DFT results

monoclinic gadolinium tantalate (P2<sub>1</sub>/c, #14) by HSE06 => calculated bandgap 5.30 eV
monoclinic Ca<sub>2</sub>AlAsO<sub>6</sub> (P2<sub>1</sub>/c, #14) by HSEsol => calculated bandgap 5.04 eV
triclinic PAt<sub>3</sub>O<sub>4</sub> (P-1, #2) by r²SCAN+rVV10 (remark: without spin-orbit coupling) => calculated bandgap 0.52 eV
rhombohedral MoFe<sub>3</sub>Al<sub>6</sub>Si<sub>2</sub> (R-3m, #166) by r2SCAN => calculated bandgap 0.00 eV